Computed values

| Compound | Space group | Functional | Remark | Result |
|---|---|---|---|---|
| tetragonal ZrO₂(001)/β-TeO₃(01-12) | - | r2SCAN+rVV10 | - | work of separation 2.62 J/m²; shortest distance across 1.89 Å; interface dipole -1.18 eV |
| Mg₂Ir₂Si | Immm, no. 71 | PBEsol | - | bulk modulus 136 GPa |
| BiMg₂InO₆ | R3, no. 146 | r²SCAN | - | bulk modulus 147 GPa |
| interface of In₀.₁₂₅Ga₀.₈₇₅N with In₀.₂₅Al₀.₇₅N on a (0001) GaN substrate | - | HSE06+SOC | this method failed a lab check: barrier for holes | hole barrier from the first layer into the second 0.375 eV |
| Cd deposited on InAs(110) | - | r2SCAN with HSE06 band edges | this method failed a lab check: a barrier's change between two contacts on one III–V crystal; this method failed a lab check: a barrier's change between two nitrides or other such compounds on Si or Ge | electron barrier -0.196 eV; hole barrier 0.446 eV |
| Be on SiGe(001) | - | r2SCAN with HSE06 band edges | this method failed a lab check: a barrier's change between two contacts on one III–V crystal; this method failed a lab check: a barrier's change between two nitrides or other such compounds on Si or Ge | electron barrier 0.773 eV; hole barrier 0.261 eV |
| P-3m1 CaO2H2(0001) on R-3c CaCO3(21-34) | - | r2SCAN+rVV10 with HSE06 band edges | - | valence offset (film less substrate) 0.143 eV; conduction offset (film less substrate) -0.847 eV |
| β-Mg₂Si(111)/cubic BaF₂(111) | - | r2SCAN+rVV10 | - | work of separation 1.14 J/m²; shortest distance across 1.99 Å; interface dipole 1.53 eV |